DFT (r2SCAN) predicts that LaCeScPN5 (Fmmm) has a shear elastic modulus of 101 GPa and a modulus of elasticity in tension of 254 GPa.
DFT (r2SCAN) gives BaMo3O10 (P21/c) a shear elastic modulus of 31 GPa and a modulus of elasticity in tension of 77 GPa.
DFT (r2SCAN) gives Y6Ni3Rh3Bi4Sb2 (Pmm2, #25) a shear elastic modulus of 44 GPa and a modulus of elasticity in tension of 114 GPa.
DFT (r2SCAN) predicts that Zr6GeSi (P-4, #81) has a shear elastic modulus of 58 GPa and a modulus of elasticity in tension of 149 GPa.